First-principles data

PdSe6Br2 in P-1, neutral Br vacancy, 27-atom cell, from the pure elements by MACE-MPA-0+D3(BJ) (machine-learned potential) → defect formation energy 2.00 eV